DFT results

We ran r²SCAN on anatase TiO2 (I41/amd) doped with Ce on 1.56% of the Ti sites (4.6×10²⁰ cm⁻³) (periodically doped with neutral impurities, r2SCAN cell parameters from before doping) (remark: not checked against measurements) and found that its direction-averaged linear strain of the lattice at zero stress is 0.272 %, its stress-free strain along c is 0.479 %, its fractional change in lattice spacing normal to c if the supercell were relaxed is 0.168 %, its lattice strain Δa/a0 normalised by the number of dopant atoms per unit volume is 5.95 Å3 and its calculated shift in band-gap energy when only the dopants' lattice strain is included is 0.002 eV.
We ran r²SCAN on Sc-doped GaAs (F-43m, 6.25% of Ga sites substituted, 1.4×10²¹ cm⁻³) (periodically doped with neutral impurities, r2SCAN cell parameters from before doping) and found that its direction-averaged linear strain of the lattice at zero stress is 0.569 % and its lattice strain Δa/a0 normalised by the number of dopant atoms per unit volume is 4.14 Å3.
When InAlP2 (P-4m2) with Ge on 12.5% of the In sites (1.4×10²¹ cm⁻³) (ordered alloy, periodic array of neutral dopants, at the undoped r2SCAN lattice) is calculated with r²SCAN (remark: not checked against measurements), the direction-averaged linear strain of the lattice at zero stress is -0.270 %, the stress-free strain along c is -0.040 %, the fractional change in lattice spacing normal to c if the supercell were relaxed is -0.385 %, the lattice strain Δa/a0 normalised by the number of dopant atoms per unit volume is -1.98 Å3 and the calculated shift in band-gap energy when only the dopants' lattice strain is included is -0.026 eV.
When GaAlAs2 (P-4m2) with Si on 6.25% of the Ga sites (6.8×10²⁰ cm⁻³) (ordered alloy, periodic array of neutral dopants, at the undoped r2SCAN lattice) is calculated with r²SCAN (remark: not checked against measurements; rough, as the carriers share unlike valleys), the direction-averaged linear strain of the lattice at zero stress is 0.006 %, the stress-free strain along c is -0.017 %, the fractional change in lattice spacing normal to c if the supercell were relaxed is 0.017 %, the lattice strain Δa/a0 normalised by the number of dopant atoms per unit volume is 0.08 Å3 and the calculated shift in band-gap energy when only the dopants' lattice strain is included is 0.000 eV.
When InAs (F-43m) with Al on 3.12% of the In sites (5.6×10²⁰ cm⁻³) (periodic array of neutral dopants, at the undoped r2SCAN+rVV10 lattice) is calculated with r²SCAN (remark: not checked against measurements), the direction-averaged linear strain of the lattice at zero stress is -0.231 %, the lattice strain Δa/a0 normalised by the number of dopant atoms per unit volume is -4.16 Å3 and the calculated shift in band-gap energy when only the dopants' lattice strain is included is 0.038 eV.
We ran r²SCAN on Zn-doped SiGe (F-43m, 6.25% of Si sites substituted, 1.5×10²¹ cm⁻³) (ordered alloy, periodically repeated neutral dopants, lattice constants fixed at the undoped r2SCAN values) (remark: not checked against measurements) and found that its direction-averaged linear strain of the lattice at zero stress is 0.087 %, its lattice strain Δa/a0 normalised by the number of dopant atoms per unit volume is 0.59 Å3 and its calculated shift in band-gap energy when only the dopants' lattice strain is included is 0.004 eV.
When heavily magnesium-doped 3C-SiC (F-43m, doping concentration 1.5×10²¹ cm⁻³, 3.12% Si-site substitution) (periodically doped with neutral impurities, r2SCAN cell parameters from before doping) is calculated with r²SCAN (remark: not checked against measurements), the direction-averaged linear strain of the lattice at zero stress is 0.367 %, the lattice strain Δa/a0 normalised by the number of dopant atoms per unit volume is 2.43 Å3 and the calculated shift in band-gap energy when only the dopants' lattice strain is included is 0.007 eV.